Calculations on ordered CrS1.5Se0.5 (P3m1) with MN15 yield a theoretical electronic band gap of 2.1 eV.